Simulation summary

Crystal  Case  Functional  Remark  Ga 1s binding energy shift in the initial-state approximation, relative to the Ga mean in the pristine film [eV]  Defect-induced initial-state shift in the Ga 1s binding energy of the same atom [eV]
amorphous InGaZnO4 of low density (5.53 g/cm³)  Ga atom (bonded to 4 O; 3.37 Å from the defect) at interstitial H (charge -1; as a hydroxyl; nearest metals Ga at 2.4 Å, Zn at 2.5 Å, In at 3.1 Å, Ga at 3.4 Å and Zn at 3.6 Å)  r2SCAN  not checked against measurements; a learned potential made the glass; metals trap two of the electrons, and in HSE06 such forms are almost never as stable as charge +1; includes a lasting rearrangement of the glass; without the cell's charged background, about 0.2 eV higher per unit of positive charge; with the core hole its sign may differ  0.03  0.00